Computed values

Task: estimate the ωB97X-D3(BJ) result for gaseous SiMe3Cl⁺ (doublet, cation of: chlorotrimethylsilane).
Answer: largest C-Si-Cl angle 115 degrees